bare Ni(111) substrate, ordered monolayer of the thiol C12H10S (R-SH → RS* + ½ H2, R = biphenyl-4-yl), molecular coverage 4.81 nm⁻², 2 per periodic cell by r2SCAN+rVV10 on rev-vdW-DF2 geometries (remark: not checked against measurements; uncertain by about 0.2 μB) → coating-induced spin moment change of the ferromagnetic slab -0.4 μB per molecule
bare Co(0001), ordered monolayer of the phosphonic acid C6H6F9O3P (R-PO(OH)2 → RPO3H* + ½ H2, R = 1H,1H,2H,2H-perfluorohexyl), 2.72 molecules per nm², 1 per cell by optB88-vdW on rev-vdW-DF2 geometries (remark: not checked against measurements; uncertain by about 0.2 μB) → coating-induced spin moment change of the ferromagnetic slab 0.0 μB per molecule